Ba$_3$SrCa$_2$W$_2$O$_{12}$ [P1] by HSE => theoretical electronic band gap 4.43 eV